Compound & Symmetry & Functional & Remark & Energy of formation [eV/atom] \\
\hline
hexagonal MoWRh$_6$ & P$\bar{6}$m2 & HSE06 & - & -0.33 \\
cubic Mg$_3$Ga & Pm$\bar{3}$m & HSE06 & doubtful: it includes the strain energy of another functional's geometry & -0.08 \\
trigonal Sc$_2$Hf$_3$N$_4$ & P$\bar{3}$m1 & optB88-vdW & - & -1.92 \\
monoclinic AlInV$_2$O$_8$ & C2/m & AM05 & - & -2.43 \\
Y2AuO2 & I4/mmm & r2SCAN & - & -2.86 \\
tetragonal Na$_2$BaP$_2$ & I4/mmm & PBEsol & - & -0.62 \\
AgCuIn2Se2Te2 & C2 & HSE06 & - & -0.48 \\
LiNbO3-type zinc metagermanate & R3c & WC & doubtful: it includes the strain energy of another functional's geometry & -1.58 \\
monoclinic Na$_2$MgSnTe$_4$ & P2/m & PBEsol & - & -0.60 \\
orthorhombic Ta$_3$Nb & Cmcm & PBEsol & - & 0.00 \\
ordered Cd₀.₂₅Zn₀.₇₅Te₀.₂₅S₀.₂₅Se₀.₅ & Amm2 & SevenNet-0 (machine-learned potential) & - & -0.59 \\
tetragonal LaSn$_2$ & I4$_1$/amd & HSE06 & - & -0.62 \\
rhombohedral AgRhS$_2$ & R$\bar{3}$m & RPA@r2SCAN & - & -0.46 \\
hexagonal Ti$_2$W$_3$C$_2$N$_3$ & P$\bar{6}$m2 & SCAN & - & -0.59 \\
hexagonal IrZn$_2$Ge & P6$_3$/mmc & LDA & doubtful: it includes the strain energy of another functional's geometry & -0.22 \\
hexagonal Rb$_3$AgTe & P6$_3$/m & HSE06 & - & -0.60 \\
hexagonal Sc$_4$AlC$_2$Sb & P$\bar{6}$m2 & PBEsol & - & -0.64 \\
tetragonal TiPtCuZn & I$\bar{4}$m2 & vdW-DF & - & -0.55 \\
hexagonal Sc$_4$InAl & P$\bar{6}$m2 & PBEsol & - & -0.39 \\
tetragonal Sc$_2$RuAgC & P4/mmm & HSE06 & doubtful: it includes the strain energy of another functional's geometry & -0.51 \\
trigonal GaB$_2$P$_2$Sb & P3m1 & BEEF-vdW & - & 0.06 \\
rhombohedral LiLaNBr & R3m & PBEsol+D3(BJ) & doubtful: it includes the strain energy of another functional's geometry & -1.53 \\
orthorhombic Hf$_3$TiC$_4$ & Pmmm & HSE06 & doubtful: it includes the strain energy of another functional's geometry & -1.04 \\
hexagonal BaPbSe$_2$ & P6$_3$/mmc & PBEsol & - & -1.26 \\